Calculated properties

Q: What does r²SCAN give for Zr$_{3}$MoO$_{8}$ (I$\bar{4}$2m)?
A: The total magnetic moment per atom is 0.0 Bohr magnetons per atom.